BaPa2O6 (P-31m); r²SCAN; ρ_calc 6.89 g/cm³; E_coh 7.24 eV/atom
CdInAlTe4 (Pc); r²SCAN; ρ_calc 5.24 g/cm³; E_coh 2.85 eV/atom
MgMnO2 (R-3m); r²SCAN+U; ρ_calc 4.55 g/cm³; decomposition energy ΔEd (compound minus competing phases) 18 meV/atom
LaAc3Fe4O12 (Im-3m); HSE06; ρ_calc 8.32 g/cm³